Task: estimate the r²SCAN+rVV10 result for the reaction O-H* + TiF4 → O-TiF3* + HF (first ligand exchange) on hydroxylated α-Al2O3(0001), with 15.3 bridging OH per nm² (1.37 nm² cell).
Answer: H-F distance at the transition state (a bond that the reaction forms) 1.17 Å, Ti-O distance at the transition state (a bond that the reaction forms) 2.10 Å, O-H distance at the transition state (a bond that the reaction breaks) 1.16 Å, Ti-F distance at the transition state (a bond that the reaction breaks) 2.21 Å and lower bound on the transition state's imaginary frequency 205 cm-1